Calculated properties

formula & system & theory & remark & final-state energy on the reaction path, measured from the unreacted neutral dangling bond and isolated HCl [eV] \\
\hline
near-interface Ga dangling bond with three N back-bonds at SiO$_{2}$ on both polar faces of GaN & 0.7 Å into the GaN from interface 1, the Ga face, (0001), of GaN against SiO2, total charge 0, reaction: among the atoms of Ga• + HCl, a step that breaks O-H and forms Ga-Cl & RPBE & one path at one site in one model; the products have a lower arrangement; not checked against measurements & 1.53 \\
Si dangling bond with three Si back-bonds in the near-interface region of Si(001) covered by HfO$_{2}$ & 0.7 Å into the Si from interface 2, the lower (001) face of Si against HfO2, total charge 0, reaction: Si• + HCl → Si-Cl + H & LC-ωPBE & one path at one site in one model; the bonds that change differ from those named; the released atom ends up bonded, not free; an end point may not be fully relaxed; the products have a lower arrangement; not checked against measurements & -0.59 \\
a Si dangling bond (backed by two C and one N) near the interface of nitrided SiO2 on 4H-SiC(11-20) & 0.6 Å into the 4H-SiC from interface 1, total charge 0, reaction: Si• + HCl → Si-Cl + H & HISS & one path at one site in one model; the products have a lower arrangement; not checked against measurements & 0.53 \\
near-interface Si dangling bond (back bonds: 2 N, 1 O) in Si$_{2}$N$_{2}$O on Si(001) & 3.5 Å into the amorphous Si2N2O from interface 1, total charge 0, reaction: Si• + HCl → Si-Cl + H & r2SCAN+rVV10 & one path at one site in one model; an end point may not be fully relaxed; the products have a lower arrangement; not checked against measurements & 0.77 \\